First-principles data

Pd6Ca2As3 (No. 157), scandium incorporated on the calcium sublattice, site fraction 1/6 / MACE-MPA-0 (machine-learned potential) / substitution energy 0.3 eV
SnZn4Au3Ca2 (No. 115), neutral boron at an interstitial site, supercell size: 30 atoms / DFT (PBEsol) / density of states within about 0.4 eV of the Fermi level 0.395 states/eV per atom